Calculated properties

r2SCAN on r2SCAN+rVV10 geometries predicts that a surface Al atom (bonded to 5 O, and to O of the adsorbate; 1.7 Å below the adsorbate-free surface's top heavy atom) beside intact adsorbed MeOH on hydroxylated α-Al2O3(1-102) substrate with 4.1 × 10¹⁴ terminal and 4.1 × 10¹⁴ bridging OH groups per cm² (coverage 0.82 per nm²) has a ground-state partial charge on Al from Bader analysis of 2.51 e and a Q_Bader of Al (final state, incl. core-hole charge) of 2.97 e.